[HISS+SOC] Co2 Mo1 [Cmcm]: density of states within about 0.2 eV of the Fermi level = 0.472 states/eV per atom
[DSH] Ga1 In1 P2 [P3m1], uniaxially strained by -2.25% along [11̄00]: calculated smallest direct gap = 1.504 eV; vs experiment: unstrained Ga0.5In0.5P (alloy, F-43m): band gap 1.85 eV (direct)
[r²SCAN] strontium orthogermanate [P2₁/m], P = 2 GPa: volume = 15 Å³/atom
[PET-OMat-S (machine-learned potential)] Al1 In2 P2 Sb2 Ti1 [P1]: volume = 28 Å³/atom
[PBEsol] TaTi2 [Cmmm] (remark: without LO-TO splitting): highest zone-center phonon frequency = 224 cm-1
[r²SCAN] Hg3 Mg1 Te5 Zn1 [R3m], P = 6 GPa (remark: without LO-TO splitting): highest zone-center phonon frequency = 311 cm-1
[r2SCAN+rVV10] tin telluride [R3̄m], +1.5% (0001) biaxial strain, out-of-plane dimension fixed: mean distance to the nearest neighbour = 2.954 Å, shortest distance from Sn to its first shell of neighbours = 2.954 Å, longest distance from Sn to its first shell of neighbours = 2.954 Å
[LDA] Ge1 In1 Te2 [R3̄m], uniaxially strained by -1% along [11̄00] (remark: without LO-TO splitting): highest zone-center phonon frequency = 150 cm-1